First-principles data

With the study of doping limits (r²SCAN, against HSE06's band edges), we obtain for Pr₂SeS₂ (space group I4̄2d) an n-type Fermi-level limit below EC of -0.34 eV and a p-type Fermi-level pinning energy above the valence-band maximum of 0.98 eV.
Calculations on Li₂Mg₃SnP₄ (space group P4̄2m) with the study of doping limits (r²SCAN, against HSE06's band edges) yield an n-type Fermi-level limit below EC of 0.18 eV, a p-type Fermi-level pinning energy above the valence-band maximum of 1.25 eV and a lower of the n-type and p-type doping limits of 0.18 eV.
Calculations on AlSbO3 (space group R-3) with the study of doping limits (r²SCAN+rVV10, against HSE06's band edges) yield an n-type Fermi-level limit below EC of 0.33 eV and a p-type Fermi-level pinning energy above the valence-band maximum of 0.67 eV.
With the study of doping limits (r²SCAN, against HSE06's band edges), we obtain for AgZn₂AlO₄ (space group I4̄2m) an n-type Fermi-level limit below EC of 0.23 eV and a p-type Fermi-level pinning energy above the valence-band maximum of 0.91 eV.
Calculations on Cu₃MgCdIn₃Si₄S₁₆ (space group P4̄) with the study of doping limits (r²SCAN, against HSE06's band edges) yield an n-type Fermi-level limit below EC of 1.11 eV, a p-type Fermi-level pinning energy above the valence-band maximum of 0.94 eV and a lower of the n-type and p-type doping limits of 0.94 eV.
With the study of doping limits (r²SCAN, against HSE06's band edges), we obtain for NaLi4CuSb2 (space group R3m) an n-type Fermi-level limit below EC of 1.46 eV.
With the study of doping limits (r²SCAN, against HSE06's band edges), we obtain for rhombohedral Zn₂GeO₄ an n-type Fermi-level limit below EC of -0.85 eV, a p-type Fermi-level pinning energy above the valence-band maximum of 1.38 eV and a lower of the n-type and p-type doping limits of -0.85 eV.
With the study of doping limits (r²SCAN, against HSE06's band edges), we obtain for Li₈CdSn₄Te₃S₁₀ (space group C2) an n-type Fermi-level limit below EC of 1.03 eV.